Simulation summary

| Compound | Space group | Case | Functional | Result |
|---|---|---|---|---|
| orthorhombic Sn3CdO4 | Amm2 | -1% equibiaxial strain in (001) | PBEsol+D3(BJ) | density of states within about 0.2 eV of the Fermi level 0.098 states/eV per atom |
| trigonal GaCu2ScO4 | P-3m1 | at 4 GPa | HSE | calculated band gap 2.65 eV |